DFT results

PBEsol on r²SCAN geometries predicts that interstitial Ni in amorphous SrTiO3 (charge state q = +1, electron chemical potential at midgap, average over the cells' most stable sites) (remark: not checked against measurements; a learned potential made the glass) has an E_sol (ref. bulk Ni) of 0.90 eV and a formation energy with μ_Ni set to the energy of an isolated Ni atom of -4.56 eV.
r²SCAN-D4//ωB97X-D3(BJ) gives the Fe(CO)3⁻ + PF3 channel of dissociative attachment to Fe(CO)3(PF3) in the gas phase (remark: not checked against measurements; a ground state's spin is unsure) a thermodynamic threshold energy at 0 K of -0.38 eV.
r²SCAN with a full core hole gives an O atom (neighbours Ga at 1.85 Å (which has 4 O), Ga at 1.91 Å (3 O), Zn at 1.94 Å (4 O); 3.21 Å from the defect) at an O vacancy (charge 0; the missing O was bonded to 3 Ga; nearest metals Ga at 1.4 Å, Ga at 1.7 Å, Ga at 2.4 Å, Zn at 3.4 Å and Zn at 3.7 Å) in non-crystalline Ga-Zn oxide of metal composition Ga:Zn = 1:2 (remark: such values missed their lab check; a learned potential made the glass; includes a lasting rearrangement of the glass) an oxygen K-edge absorption threshold shift ΔE relative to the same atom in the absence of the defect of -0.18 eV and a shift in the center of gravity of the O K-edge absorption relative to the same atom without the defect of 0.09 eV.
r2SCAN predicts that the polar Pca2₁ phase of Hf0.5Zr0.5O2 with 6.25 cat.% Tm and compensating vacancies on 1.56% of O sites (all stresses relaxed to zero, one SQS model Hf15Zr15Tm2O63, homogeneous (not domain-wall) switching with polar and spacer layers swapped) (remark: not checked against measurements) has a reaction energy of polarization switching, E_final − E_initial, without dopant rearrangement of 14.5 meV per formula unit and a spontaneous polarization Ps (half the switched charge along c) of 47.1 μC/cm².